Pd₆Ag₂B(111) surface [No. 225], d_slab = 9.3 Å | r²SCAN | surface formation energy 1.29 J/m²